DFT results

Ba6La6RhPd24Zn8 (space group Pm-3m) | r²SCAN | magnetic moment 0.0 μB per atom
trigonal Ni4GeO6 (space group P-3m1, #164) | r2SCAN+U (remark: the magnetic order is undecided) | highest magnetic moment on any atom 1.71 Bohr magnetons | volume magnetization μ0M 0.22 T | ferromagnetic stabilization energy relative to the lowest competing magnetic order -74 meV per magnetic atom
MgZnBe2Se4 (space group I-4) | r2SCAN+rVV10 | shear elastic modulus 35 GPa | Young's modulus 89 GPa
PbMgTeO6 (space group P-31c) | r2SCAN+rVV10 | formation energy -1.5 eV atom⁻¹
Lu2YScC3 (space group P2221) | r2SCAN+rVV10 | mean atomic volume 16 Å3/atom
orthorhombic Sc2ZrO4 (space group Cmcm, #63) | r²SCAN | shear elastic modulus 91 GPa | Young's modulus 238 GPa
orthorhombic ScWOs (space group Imma, #74), (211) face | r²SCAN | workfunction 4.0 eV
tetragonal KTiON (space group P4/nmm, #129) | r²SCAN | calculated density 3.28 g/cc | signed distance to the hull of all other phases (positive above) -95 meV per atom | cohesive energy per atom 5.42 eV atom⁻¹
orthorhombic YThRu2 (space group Amm2, #38) | r²SCAN | bulk modulus K 87 GPa
cubic lanthanum (space group I-43m, #217) | r2SCAN+rVV10 | magnetic moment 0.0 μB per atom
orthorhombic Ge5As4 (space group Pnma, #62), In replacing Ge (In_Ge) | the study of a defect (r2SCAN, against HSE06's band edges) | formation energy of the defect with the Fermi level at mid-gap, under growth conditions that favour it 0.91 eV
orthorhombic InGaO3 (space group Pnma, #62) | r²SCAN | computed electronic band gap 2.5 eV [observed: InGaO3 (β-Ga2O3 type, C2/m): band gap = 3.3 eV (approximate)]
hexagonal Y3Ir2In3 (space group P-62m, #189) | r²SCAN | computed electronic band gap 0.0 eV
orthorhombic B2AsP (space group Pna21, #33), (320) face | r²SCAN | specific surface energy 1.5 J m-2
trigonal BiCdSbO6 (space group P312, #149), (0001) face | r²SCAN | ionization potential (IP) 7.6 eV
orthorhombic KSrB3O6 (space group C2221, #20) | r²SCAN | formation energy -2.7 eV atom⁻¹